Computed values

[TM] ordered Li0.5Na0.5Al0.5Ga0.5S2 (I-4): ΔE_f = -1.16 eV/atom
[GGA-PBEsol] HfTaWMo (Cmm2): ΔE_f = 0.04 eV/atom
[vdW-DF3-opt1] Sr2Ag6AlGa3 (P-6m2): ΔE_f = -0.26 eV/atom
[PET-OMat-S (machine-learned potential)] Mg2CdHgZnS5 (Cm): ΔE_f = -0.88 eV/atom
[OFR2] ordered In0.25Al0.75P0.25Sb0.75 (R3m): ΔE_f = -0.25 eV/atom
[GGA-PBEsol] WV2C3 (Amm2): ΔE_f = -0.16 eV/atom
[r²SCAN] Li3PO4 (P-3m1) (remark: doubtful: it includes the strain energy of another functional's geometry): ΔE_f = -2.57 eV/atom [experiment: Li3PO4 (phase not stated): formation enthalpy -2095.8 kJ/mol (298.15 K)]
[r²SCAN] FeGaGe (F-43m): ΔE_f = 0.26 eV/atom
[r²SCAN] ordered YSe0.5S0.5 (R3m): ΔE_f = -2.18 eV/atom
[HSE06] Hf3ZrCN2 (I4mm): ΔE_f = -1.35 eV/atom
[r²SCAN] Pb4Ge2S3Se3 (C2/m): ΔE_f = -0.47 eV/atom
[SevenNet-l3i5 (machine-learned potential)] ordered BaO4I0.5Br1.5 (C2): ΔE_f = -0.87 eV/atom